According to rev-vdW-DF2//r2SCAN+rVV10, the reaction O-H* + HfCp(NMe2)3 → O-Hf(C5H5)(NMe2)2* + HNMe2 (HfCp(NMe2)3 = (cyclopentadienyl)tris(dimethylamido)hafnium) at a full inhibitor layer of trimethoxy(phenyl)silane (bound by SiPh(OMe)3 + H* → SiC8H11O2* + CH4O; 2.1 per nm²) on amorphous SiO2 with 4.1 OH per nm² (1.45 nm² cell) (remark: not checked against measurements; an unconfirmed saddle; one patch of a glass that a learned potential made; the slab has a lower form) has a saddle-point energy relative to the isolated reactants of 0.52 eV, an activation barrier from the adsorbed state of 1.20 eV and an ETS(inhibited) − ETS(uninhibited), each at its best site of 1.98 eV.